DFT results

| crystal | case | functional | remark | result |
|---|---|---|---|---|
| La interstitial in a-Si$_2$N$_2$O | q = +3, midgap Fermi level, mean over the most stable site in each supercell | r²SCAN | not checked against measurements; a learned potential made the glass; the guest binds to a flaw of the glass in some cells | solution energy (against bulk La) -0.32 eV; solution energy (against a free La atom) -4.25 eV |
| Li interstitial in a-La$_2$Si$_2$O$_7$ | q = +1, midgap Fermi level, mean over the most stable site in each supercell | HSE06 on r2SCAN geometries | not checked against measurements; a learned potential made the glass; the glass settled further in some cells | solution energy (against a free Li atom) -4.05 eV |